Calculated properties

[DFT (r2SCAN)] ordered Cd₀.₈Hg₀.₂S₀.₆Te₀.₄ (Cm, no. 8) (remark: doubtful): hole eff. mass (directional harmonic avg.) = 0.211 m0